Computed values

harmonic transition-state theory on RPBE//rev-vdW-DF2 gives the reaction CH3CH(CH3)OH* → CH3CH(CH3)O* + H* on Rh(111) precovered with 1.3 hfac per nm² (1.57 nm² cell, hfac: hexafluoroacetylacetonate) (remark: the barrier may be too high, as the path starts above the reactants' lowest state; may be too fast, as any rise to the separated fragments isn't counted) a log10 of the forward rate coefficient in s⁻¹ at 200 °C of 3.2, a log10 of the forward rate coefficient in s⁻¹ at 300 °C of 5.0 and a log10 of the forward rate coefficient in s⁻¹ at 400 °C of 6.3.
HSE06 + a hydrogenic model with r2SCAN's band mass predicts that Be_Sb in tellurantimony (Sb2Te3) (remark: an unsure finite-size correction; spin-orbit coupling matters here, and is left out; this method missed its lab check) has a trap level Et − Ev (0/−) of 0.00 eV and a trap depth Ec − Et (0/−) of 0.47 eV.
binary-encounter-Bethe (BEB) theory on G0W0 levels//ωB97X-D3(BJ) gives gaseous Cr(C2Me2)(CO)4 (name: (2-butyne)tetracarbonylchromium) (remark: not checked against measurements) a σ_ion (total, electron impact, 50 eV) of 24.0 Å², a σ_ion (total, electron impact, 70 eV) of 26.2 Å², a σ_ion (total, electron impact, 100 eV) of 26.3 Å², a σ_ion (total, electron impact, 200 eV) of 22.0 Å², a σ_ion (total, electron impact, 500 eV) of 13.5 Å² and a σ_ion (total, electron impact, 1000 eV) of 8.35 Å².
r2SCAN ΔSCF on r2SCAN+rVV10 geometries gives a surface O atom (bonded to 3 Zr, and to Si of the adsorbate; 0.5 Å below the adsorbate-free surface's top heavy atom) beside intact adsorbed SiH2(NHtBu)2 on clean monoclinic ZrO2(-111) surface (adsorbed at an areal density of 0.75/nm²) (remark: its lab check passed, but had no case like this) an O 1s BE (vs. E_vac of the adsorbate-free surface, one-point calibration to experiment) of 535.95 eV, an O 1s CLS relative to the substrate component of 0.80 eV, an O 1s initial-state shift vs. the substrate line of 0.39 eV and a core-hole screening contribution to the O 1s BE shift relative to the substrate signal of 0.41 eV.
HSE06 on r2SCAN geometries predicts that a Ga atom (bonded to 4 O; 3.70 Å from the defect) at interstitial H (charge -1; as H on metal; nearest metals Zn at 1.6 Å, In at 2.3 Å, In at 2.6 Å, Zn at 3.7 Å and Ga at 3.7 Å) in amorphous In-Ga-Zn oxide (In:Ga:Zn = 3:1:1) (remark: such values missed their lab check; a learned potential made the glass; usually not the lowest form at this charge; includes a lasting rearrangement of the glass) has a NQCC C_Q for Ga-71 of -8.9 MHz.
r2SCAN gives Nb_Al in Ru2Al3 intermetallic in #139 (most favorable crystallographically distinct site, rich conditions limited only by the pure elements or spontaneous vacancies, no other intermetallics or compounds included) (remark: not checked against measurements) a Nb impurity formation energy in the Ru-rich limit, referenced to bulk Nb of -1.17 eV and a Nb impurity formation energy in the Al-rich limit, referenced to bulk Nb of 0.10 eV.
ωB97M-V/SMD//B3LYP-D4 with 12 explicit outer waters gives the dissociation of [Hg(C5H7O2)(H2O)3]⁺ into [Hg(C5H7O2)(OH)(H2O)], H2O and H⁺ in water (ligand, in any protonation state: acetylacetonate) (remark: this method missed its lab check; the method's mean absolute error on like measurements is 1.6 log units) an acid ionization constant (pK_a) at 25 °C of 4.4 and a standard free energy of reaction (ΔG°_r, 25 °C) of 25.1 kJ mol⁻¹.
r2SCAN predicts that chromium on the silicon sublattice at a threading edge dislocation with b = 1/3⟨11-20⟩ in CSi in #186 (4H polytype, b = 1/3⟨11-20⟩, line direction [0001], slip plane (1-100), lowest-energy core found, defect spacing 10.1 Å along the line) has a dNN(Cr) at the dislocation core, q = -1 of 2.08 Å, a Loewdin partial charge of the chromium atom at the dislocation core, for overall defect charge -1 of 1.14 e, a Hirshfeld moment on the Cr atom at the dislocation core (q = -1) of 2.93 Bohr magnetons, a distance of the lowest-energy site from the dislocation core centre, charge state -1 of 1.4 Å and an excess Voronoi volume of its most stable site in the clean dislocation core, for charge state -1 of 27.3 %.
harmonic transition-state theory on rev-vdW-DF2 predicts that the decomposition of surface-bound CH3OH to surface-bound CH3O and H on Mo(321) with 10.8 coadsorbed F atoms per nm² (surface cell area 1.11 nm²) (remark: this method missed its lab check on clean surfaces' barriers) has a log10 of the forward rate coefficient in s⁻¹ at 200 °C of 9.3, a log10 of the forward rate coefficient in s⁻¹ at 300 °C of 10.1, a log10 of the forward rate coefficient in s⁻¹ at 400 °C of 10.6 and a log10(k_rev/s⁻¹) at 300 °C, per site at unit coverages of 2.0.
RPBE on r2SCAN+rVV10 geometries predicts that one Sc atom on free-standing monolayer 1H-MoTe2 with two Te vacancies, one in each face and as close as they can be (remark: the same calculation in r2SCAN+rVV10 missed its lab check) has a saddle-point energy for passing through, measured from the free-atom limit of -2.92 eV and a transition-state energy for passing through the sheet, relative to an adatom on the pristine sheet of -1.73 eV.
ωB97X-D3(BJ) gives the transition state of the gas-phase protolysis Ru(dmpd)2 + HI → Ru(dmpd)I + Hdmpd (singlet path, step 2 of 2; Hdmpd: 2,4-dimethyl-1,3-pentadiene, dmpd: 2,4-dimethylpentadienyl) an abs(ν_imag) of 139 cm^-1 and a sum of Hirshfeld charges on the atoms of the first reactant of 0.53 e.
r2SCAN+rVV10 gives a ferroelectric o-phase (Pca21) Hf0.5Zr0.5O2 (001) layer between two grounded Ti-terminated TiN (111) contacts (8 cation planes thick, ordered alloy, rock-salt TiN strained to fit the film, single domain, polarization counted from cubic fluorite, with Ga in place of all the outermost cations and 1/2 O removed for each outermost cation at its top interface, polarized toward the top interface, at the interface that the polarization points toward) (remark: not checked against measurements; an interface reacted) a d(outermost film cations–first electrode plane) of 2.30 Å, a buckling of the first electrode layer of 0.13 Å, an areal Bader charge density of the nearer half of the electrode of 7.01 e/nm², a mean Bader charge q_Bader of the film's outermost O of -1.29 e and a furthest extent of the film's oxygen beyond its last cation layer towards the electrode of 1.23 Å.